Within harmonic transition-state theory on optB88-vdW//rev-vdW-DF2, the reaction Si2H6* → SiH3SiH2* + H* on Ni/Si-terminated NiSi(111) precovered with 1.9 dmap per nm² (1.54 nm² cell, dmap: 1-dimethylamino-2-propoxide) (remark: the same calculation in rev-vdW-DF2 missed its lab check on clean surfaces' barriers; the layer rearranges into a lower form than its reference; the layer has a lower arrangement that the search missed; the surface itself rearranges) is found to have a log10(k_rev/s⁻¹) at 300 °C, per site at unit coverages of 1.2.
Within harmonic transition-state theory on RPBE//rev-vdW-DF2, the reaction O3* → O2* + O* on Rh(211) precovered with 5.6 Cl per nm² (1.07 nm² cell) (remark: an adsorbed state may be short-lived; no saddle, as the path falls straight to the products; may be too fast, as any rise to the separated fragments isn't counted; a reactant or product has no intact minimum) is found to have a log10(k_rev/s⁻¹) at 300 °C, per site at unit coverages of 2.7.
Within harmonic transition-state theory on optB88-vdW//rev-vdW-DF2, SiH₂I₂* → SiHI₂* + H* on the Ni-terminated δ-Ni₂Si(100) surface (b < a < c setting) with 5.7 Cl/nm² preadsorbed (supercell area of 1.05 nm²) (remark: the same calculation in rev-vdW-DF2 missed its lab check on clean surfaces' barriers) is found to have a log10(k_rev/s⁻¹) at 300 °C, per site at unit coverages of 6.2 and a base-10 logarithm of the reaction probability per incident gas molecule at 300 °C, if not blocked by the layer of 0.0.
the reaction Si3H8* → SiH3SiH2SiH2* + H* on Si-terminated NbSi2(10-12) precovered with 3.9 N(CH3)2 per nm² (1.53 nm² cell) was studied in harmonic transition-state theory on r2SCAN+rVV10//rev-vdW-DF2 (remark: the same calculation in rev-vdW-DF2 missed its lab check on clean surfaces' barriers; the layer rearranges into a higher form than its reference, and a lower one may exist; an adsorbate has partly split; an adsorbed state may be short-lived; the surface itself rearranges), where its log10(k_rev/s⁻¹) at 300 °C, per site at unit coverages equals 6.6.
Within harmonic transition-state theory on RPBE//rev-vdW-DF2, SiH₄* → SiH₃* + H* on acac-precovered Ir(111) (1.9 acac/nm²) (1.61 nm² cell, acac: acetylacetonate) (remark: a bond is so stretched that an adsorbate may be little more than its pieces; the path may rise further; only an estimate, as no saddle converged) is found to have a log10(k_rev/s⁻¹) at 300 °C, per site at unit coverages of -4.4.
Within harmonic transition-state theory on r2SCAN+rVV10//rev-vdW-DF2, the dissociation of adsorbed SiClI₂ into adsorbed SiClI and I on Mo/Si-terminated tetragonal MoSi₂(110) (remark: the same calculation in rev-vdW-DF2 missed its lab check on barriers; further bonds break past the saddle) is found to have a log10(k_rev/s⁻¹) at 300 °C, per site at unit coverages of 10.9.
the loss of one H atom from adsorbed N₂H₄ to the Mo(321) surface, leaving NH₂NH* and H*, at a CH₂CHCH₂ precoverage of 2.7 per nm² (supercell area of 1.11 nm²) was studied in harmonic transition-state theory on r2SCAN+rVV10//rev-vdW-DF2 (remark: the same calculation in rev-vdW-DF2 missed its lab check on clean surfaces' barriers), where its log10(k_rev/s⁻¹) at 300 °C, per site at unit coverages equals -0.4.
Within harmonic transition-state theory on RPBE//rev-vdW-DF2, the reaction AlH(CH3)2* → AlH(CH3)* + CH3* on Al/Ni-terminated NiAl(110) precovered with 2.4 dmap per nm² (1.64 nm² cell, dmap: 1-dimethylamino-2-propoxide) (remark: the layer rearranges into a lower form than its reference; the layer has a lower arrangement that the search missed) is found to have a log10(k_rev/s⁻¹) at 300 °C, per site at unit coverages of 8.4.
Within harmonic transition-state theory on r2SCAN+rVV10//rev-vdW-DF2, the bond scission step SiH₂I₂* → SiHI₂* + H* on the Co/Si-terminated (100) facet of CoSi at an initial coverage of 8.5 Cl* per nm² (supercell area of 1.17 nm²) (remark: the same calculation in rev-vdW-DF2 missed its lab check on clean surfaces' barriers; the surface itself rearranges; the layer rearranges into a higher form than its reference, and a lower one may exist; the slab's lower magnetic state isn't used) is found to have a log10(k_rev/s⁻¹) at 300 °C, per site at unit coverages of 9.0.
SiH₂Cl₂* → SiHCl₂* + H* on Si-terminated IrSi(011) (b < a < c) with 8.9 Cl nm⁻² preadsorbed (supercell area of 1.57 nm²) was studied in harmonic transition-state theory on r2SCAN+rVV10//rev-vdW-DF2 (remark: the same calculation in rev-vdW-DF2 missed its lab check on clean surfaces' barriers; the layer rearranges into a higher form than its reference, and a lower one may exist; an adsorbed state may be short-lived), where its log10(k_rev/s⁻¹) at 300 °C, per site at unit coverages equals -2.2.
Within harmonic transition-state theory on RPBE//rev-vdW-DF2, SiH₂I₂(ads) → SiH₂I(ads) + I(ads) on Si-terminated tetragonal WSi₂(112), CO-precovered at 9.6 nm⁻² (supercell area of 1.24 nm²) (remark: the surface itself rearranges; the layer rearranges into a lower form than its reference; an adsorbed state may be short-lived; the layer has a lower arrangement that the search missed; the barrier may be too high, as the path starts above the reactants' lowest state; counts from the reactant's rearranged layer; the top may be too high, as its layer is in a higher form than the reactant's; the search may have missed a lower arrangement of the layer; may include a further rebuilding of the surface; the layer is metastable; only an estimate, as no saddle converged) is found to have a log10(k_rev/s⁻¹) at 300 °C, per site at unit coverages of -10.2.
Within harmonic transition-state theory on optB88-vdW//rev-vdW-DF2, the reaction CH₃* → CH₂* + H* on Al/Co-terminated CoAl(110) with 7.7 CH₃ per nm² preadsorbed (supercell area of 0.91 nm²) (remark: the same calculation in rev-vdW-DF2 missed its lab check on clean surfaces' barriers) is found to have a log10(k_rev/s⁻¹) at 300 °C, per site at unit coverages of 9.8.
Within harmonic transition-state theory on RPBE//rev-vdW-DF2, the fragmentation of surface-bound Ni(cyclo[CCHCHCHCH])(CH₂CHCH₂) into Ni(CH₂CHCH₂) and cyclo[CCHCHCHCH] adsorbates on aluminum-terminated Ni₂Al₃(101̄1) is found to have a log10(k_rev/s⁻¹) at 300 °C, per site at unit coverages of 5.9.
Within harmonic transition-state theory on optB88-vdW//rev-vdW-DF2, the reaction Ru(cyclo[CCHCHCHCHCH])(chd)* → Ru(chd)* + cyclo[CCHCHCHCHCH]* on Al/Ru-terminated RuAl(110) (chd: 1,3-cyclohexadiene) (remark: the same calculation in rev-vdW-DF2 missed its lab check on barriers) is found to have a log10(k_rev/s⁻¹) at 300 °C, per site at unit coverages of 5.0.
SiHCl₃(ads) → SiCl₃(ads) + H(ads) on NiSi₂(111) (Si termination, Ni precoverage 15.6 nm⁻²) (supercell area of 1.15 nm²) was studied in harmonic transition-state theory on r2SCAN+rVV10//rev-vdW-DF2 (remark: the same calculation in rev-vdW-DF2 missed its lab check on clean surfaces' barriers; only an estimate, as no saddle converged; may be too fast, as any rise to the separated fragments isn't counted; a reactant or product has no intact minimum), where its log10(k_rev/s⁻¹) at 300 °C, per site at unit coverages equals 12.6.
Within harmonic transition-state theory on RPBE//rev-vdW-DF2, the reaction TaH(NH2)Cp2* → Ta(NH2)Cp2* + H* on N-terminated ε-TaN(10-11) is found to have a log10(k_rev/s⁻¹) at 300 °C, per site at unit coverages of 2.9.
Within harmonic transition-state theory on optB88-vdW//rev-vdW-DF2, the reaction SiH2I2* → SiH2I* + I* on Si-terminated PtSi(011) (axes b < a < c) precovered with 5.1 F per nm² (1.58 nm² cell) (remark: the same calculation in rev-vdW-DF2 missed its lab check on clean surfaces' barriers; the barrier may be too high, as the path starts above the reactants' lowest state; the surface itself rearranges; the layer rearranges into a higher form than its reference, and a lower one may exist) is found to have a log10(k_rev/s⁻¹) at 300 °C, per site at unit coverages of 5.1 and a base-10 logarithm of the reaction probability per incident gas molecule at 300 °C, if not blocked by the layer of -8.3.